compound & symmetry & case & theory & vacuum work function [eV] \\
\hline
Pd4CuAl3(110) surface & P4/mmm & 10.7 Å thick film & r2SCAN+SOC & 4.77 \\